Ag$_{2}$PbCuBr$_{6}$ (No. 1) | r2SCAN+U+rVV10 | formation energy per atom: -0.57 eV/atom
Rb$_{2}$PtAuO$_{4}$ (No. 38) | r2SCAN shifted to the HSE06 gap | photon energy hν at the 10 per micron onset of direct absorption: 1.75 eV | maximum theoretical PV efficiency for a 0.5-micrometer-thick absorber (direct absorption only): 16.7 %
Ba$_{2}$Pt$_{4}$InGe$_{3}$ (No. 115) | r2SCAN meta-GGA | width of the hyperbolic region: 0.00 eV | avg. Im ε$_{inter}$ for λ from 800 to 2500 nm: 37
MgNiCoF$_{6}$ (No. 163) | r2SCAN+U | magnitude of the Ni quadrupole coupling constant: 0.651 MHz | frequency of the uppermost Ni NQR line: 0.325 MHz | zz component of the Co electric-field-gradient tensor in its principal axis system: 9.83 ×10²¹ V/m² | cobalt electric field gradient (EFG) asymmetry parameter: 0.00 | magnitude of the Co quadrupole coupling constant: 99.8 MHz | frequency of the uppermost Co NQR line: 21.4 MHz
Ba2CeThO6 (P21/c) | HSE06 hybrid DFT | computed minimum vertical gap between the valence and conduction bands: 4.10 eV | computed band gap including spin-orbit coupling: 3.67 eV | computed E$_{g}$^dir (with SOC): 3.70 eV
HfTi$_{3}$Ru$_{4}$ (No. 47) | r2SCAN meta-GGA | free-carrier plasma energy without interband screening: 4.56 eV | lowest of the three principal unscreened plasma energies: 4.46 eV | position of the lowest plasmon resonance: 10.62 eV | solar-weighted absorptance of an optically thick sample: 44 % | luminous transmittance of a 10 nm thick film: 11 % | width of the hyperbolic region: 0.00 eV
HoYCr$_{2}$O$_{8}$ (No. 22) | HSE06 hybrid DFT (remark: 4f moments left out) | largest absolute integrated magnetization in any Cr atomic sphere: 0.79 μB
Ni$_{8}$Al$_{2}$As (No. 71) | r2SCAN meta-GGA | formation energy per atom: -0.30 eV/atom